DFT results

| crystal | case | theory | remark | result |
|---|---|---|---|---|
| added fluorine atom in amorphous Ta2N | most stable position in a single cell, tantalum neighbors at 2.15, 2.19 and 2.26 Å | DFT-r2SCAN | a learned potential made the glass | vibrational frequency of F in the fixed host (lowest of three modes) 275 cm⁻¹; vibrational frequency of F in the fixed host (middle of three modes) 331 cm⁻¹; vibrational frequency of F in the fixed host (highest of three modes) 399 cm⁻¹ |
| F adsorbed on W(110) | fluorine in the energetically favored site, area density 1.8 nm⁻² | rev-vdW-DF2 | - | vibrational frequency of F in the fixed host (lowest of three modes) 58 cm⁻¹; vibrational frequency of F in the fixed host (middle of three modes) 176 cm⁻¹; vibrational frequency of F in the fixed host (highest of three modes) 400 cm⁻¹ |
| atomic F on the Rh(111) surface | 1.8 F atoms/nm², most stable site | rev-vdW-DF2 | - | vibrational frequency of F in the fixed host (lowest of three modes) 106 cm⁻¹; vibrational frequency of F in the fixed host (middle of three modes) 108 cm⁻¹; vibrational frequency of F in the fixed host (highest of three modes) 325 cm⁻¹ |
| subsurface F_i below the stepped Mo(321) surface | F coverage of 1.8 atoms/nm², most favorable site at most 2.15 Å beneath the surface | rev-vdW-DF2 | a host atom moved far off its site | vibrational frequency of F in the fixed host (lowest of three modes) 181 cm⁻¹; vibrational frequency of F in the fixed host (middle of three modes) 285 cm⁻¹; vibrational frequency of F in the fixed host (highest of three modes) 342 cm⁻¹ |
| the transition state for diffusion of F into the Al-terminated γ-TiAl(110) surface | indices of the four-atom cell, 1.5 F atoms/nm², between its most stable site up to 2.15 Å deep and that 2.15 to 5 Å deep | rev-vdW-DF2 | - | vibrational frequency of F in the fixed host (lower of two modes across the path) 323 cm⁻¹; vibrational frequency of F in the fixed host (higher of two modes across the path) 512 cm⁻¹ |
| F(ads) on the Si-terminated (111) face of CoSi2 | fluorine in the energetically favored site, area density 2.0 nm⁻² | rev-vdW-DF2 | - | vibrational frequency of F in the fixed host (lowest of three modes) 62 cm⁻¹; vibrational frequency of F in the fixed host (middle of three modes) 77 cm⁻¹; vibrational frequency of F in the fixed host (highest of three modes) 604 cm⁻¹ |
| an extra F atom in amorphous Ti35Al15N50 | in one cell, at the most stable site, with nearby atoms Al 1.81, Ti 2.05, N 2.52 Å away | DFT-r2SCAN | a most stable site has a host atom moved to another place, and a lower one may have been missed; a learned potential made the glass | vibrational frequency of F in the fixed host (lowest of three modes) 231 cm⁻¹; vibrational frequency of F in the fixed host (middle of three modes) 390 cm⁻¹; vibrational frequency of F in the fixed host (highest of three modes) 425 cm⁻¹ |
| added fluorine atom in amorphous WSi2 | in one cell, at the highest saddle of the easiest endless path, with nearby atoms Si 1.70, W 2.15, Si 2.49 Å away | DFT-r2SCAN | a learned potential made the glass; no mode is imaginary here, as the unstable one also moves the host | vibrational frequency of F in the fixed host (lowest of three modes) 218 cm⁻¹; vibrational frequency of F in the fixed host (middle of three modes) 404 cm⁻¹; vibrational frequency of F in the fixed host (highest of three modes) 502 cm⁻¹ |
| added fluorine atom in amorphous TiSi | one structural model, energetically preferred site, distances to Ti: 2.07, 2.12, 2.13, 2.16 Å | DFT-r2SCAN | a most stable site has a host atom moved to another place, and a lower one may have been missed; a learned potential made the glass | vibrational frequency of F in the fixed host (lowest of three modes) 283 cm⁻¹; vibrational frequency of F in the fixed host (middle of three modes) 321 cm⁻¹; vibrational frequency of F in the fixed host (highest of three modes) 408 cm⁻¹ |
| subsurface interstitial F under the Al/Co-terminated CoAl(110) surface | 1.5 F atoms/nm², most stable site 2.15 to 4.3 Å deep | rev-vdW-DF2 | - | vibrational frequency of F in the fixed host (lowest of three modes) 195 cm⁻¹; vibrational frequency of F in the fixed host (middle of three modes) 253 cm⁻¹; vibrational frequency of F in the fixed host (highest of three modes) 577 cm⁻¹ |
| an extra F atom in amorphous TiN | in one cell, at the highest saddle of the easiest endless path, with nearby atoms Ti 1.94, Ti 2.05, N 2.16, Ti 2.25 Å away | DFT-r2SCAN | a learned potential made the glass; no mode is imaginary here, as the unstable one also moves the host | vibrational frequency of F in the fixed host (lowest of three modes) 106 cm⁻¹; vibrational frequency of F in the fixed host (middle of three modes) 361 cm⁻¹; vibrational frequency of F in the fixed host (highest of three modes) 584 cm⁻¹ |
| transition state of fluorine in-diffusion at the silicon-terminated NiSi2(111) surface | F coverage 2.0 atoms/nm², between the most stable surface site and the most stable subsurface site up to 2.58 Å deep | rev-vdW-DF2 | a whole plane shifted sideways, so it may depend on the slab's size | vibrational frequency of F in the fixed host (lower of two modes across the path) 308 cm⁻¹; vibrational frequency of F in the fixed host (higher of two modes across the path) 379 cm⁻¹ |
| transition state for diffusion of F into the Si-terminated tetragonal MoSi2(112) surface | 1.2 F atoms per nm², between the lowest-energy site up to 2.15 Å below the surface and the lowest-energy site 2.15–4.3 Å below it | rev-vdW-DF2 | - | vibrational frequency of F in the fixed host (lower of two modes across the path) 203 cm⁻¹; vibrational frequency of F in the fixed host (higher of two modes across the path) 561 cm⁻¹ |